DFT results

Q: What does r2SCAN+rVV10//rev-vdW-DF2 give for CH2CHCC(ads) on Rh(100) (remark: the same calculation in rev-vdW-DF2 missed its lab check)?
A: The formation energy referenced to gas-phase CH4 and H2 is 3.69 eV.

Q: What does RPBE//rev-vdW-DF2 give for COOH adsorbed on Ir(211) precovered with 1.6 (MeCp) per nm² (1.82 nm² cell) (remark: the same calculation in rev-vdW-DF2 missed its lab check on clean surfaces)?
A: The formation energy relative to H2O(g), CH4(g) and H2(g) is 1.41 eV.